First-principles data

- heavily vanadium-doped β-Ga<sub>2</sub>O<sub>3</sub> (C2/m) with dopants occupying 4.17% of the gallium sites (1.6×10²¹ atoms/cm³), charge-neutral periodic doping, site bonded to 6 oxygen atoms, cell fixed to the undoped r2SCAN lattice, dopant site symmetry m, no spin-orbit interaction: HSE06 on r2SCAN geometries (remark: not checked against measurements) mean energy of the lowest minority-spin V d level in the conduction band (above the valence band edge) 6.23 eV, bottom of the lowest minority-spin V d level in the conduction band (above the valence band edge) 6.21 eV, top of the lowest minority-spin V d level in the conduction band (above the valence band edge) 6.27 eV, filling of the lowest minority-spin V d level in the conduction band 0.0 %, share on V of the lowest minority-spin V d level in the conduction band 81 %